DFT results

| compound | case | method | remark | energy relative to the polar orthorhombic Pca2_1 phase [meV per formula unit] |
|---|---|---|---|---|
| antipolar Pbca phase of ZrO2 with 3.12% of anion sites occupied by N and 1.56% of O sites left vacant for charge compensation | supercell of Zr32O61N2, σ_ij = 0 for all components | HSE06 on r2SCAN+rVV10 geometries | not checked against measurements | -5.3 |
| tetragonal (P42/nmc) HfO2 with In on 6.25% of the cation sites and Ta on 6.25% of the cation sites | stress-free, one quasi-random Hf28In2Ta2O64 cell | LDA | the same calculation in r2SCAN+rVV10 missed its lab check | 67.7 |
| monoclinic (P21/c) ZrO2 with Y on 6.25% of the cation sites, compensating vacancies on 1.56% of the O sites and uncompensated vacancies on 3.12% of the O sites | stress-free, one quasi-random Zr30Y2O61 cell | r²SCAN | not checked against measurements | -30.6 |
| Y/Ta co-doped tetragonal ZrO2 (P42/nmc) with 12.5% Y and 12.5% Ta on the cation sites | unstressed, disorder represented by a single Zr24Y4Ta4O64 quasirandom cell | r2SCAN+rVV10 | this method missed its lab check | -11.7 |